DFT results

BeAg2I4 [I-42m], (101) surface, 5.6 Å film by r2SCAN -> ionization energy 6.22 eV
BaSrMnO<sub>4</sub> [I4mm, tetragonal], Pb<sub>Sr</sub>, 1 in 4 by AM05 (remark: doubtful: it includes the strain energy of another functional's geometry) -> substitution energy 4.14 eV
VNi8 [I4/mmm] by MEAM (force field) -> bulk modulus 190 GPa
PdZrWSe<sub>6</sub> [Cm, monoclinic] by HSEsol -> density of states within about 0.2 eV of the Fermi level 0.148 states/eV per atom
Pt2Al3, (11-20) film, about 8 Å thick, with Ge for the outermost Al by PBEsol -> density of states within about 0.2 eV of the Fermi level 0.354 states/eV per atom
Zr2PtGa2 [P4/mbm] by PBEsol -> density of states within about 0.2 eV of the Fermi level 0.372 states/eV per atom, shear modulus (Hill average) 79.41 GPa, Young's modulus (Hill average) 203.3 GPa, elastic constant C11 232.2 GPa, elastic constant C12 153.9 GPa, elastic constant C13 98.84 GPa
SnPt<sub>3</sub>S<sub>3</sub>Se<sub>5</sub> [Pm, monoclinic], neutral Sn<sub>Pt</sub> (next to 3 S and 3 Se), 24-atom cell, from the pure elements by r²SCAN+D3(BJ)-ATM+SOC (remark: doubtful: it includes the strain energy of another functional's geometry) -> formation energy 0.04 eV
CsTl<sub>4</sub>I<sub>5</sub> [Immm, orthorhombic], (001) facet, 12.5 Å film by r2SCAN -> mean distance to the nearest neighbour 3.423 Å, distance between the film's outermost nuclei 10.28 Å, shortest distance between two atoms 3.350 Å
Cd<sub>2</sub>Hg<sub>4</sub>Se<sub>3</sub>Te<sub>3</sub> [Cm, monoclinic], neutral V<sub>Te</sub> (next to 1 Cd and 3 Hg), 36-atom cell by PBEsol -> calculated widest gap near the Fermi level 0.331 eV, calculated gap between filled and empty levels 0.331 eV
CsNaCuP [P2<sub>1</sub>/m, monoclinic] by HSE06 -> formation energy -0.38 eV per atom
Sc<sub>2</sub>SbTe [R-3m, rhombohedral], (11-20) facet, 6.2 Å film by HSE06 -> calculated band gap 0.00 eV
Y<sub>3</sub>NiCu<sub>2</sub>Al<sub>3</sub> [P31m, trigonal], neutral V<sub>Al</sub>, 27-atom cell, from the pure elements by HSE06 (remark: doubtful: it includes the strain energy of another functional's geometry) -> formation energy 2.29 eV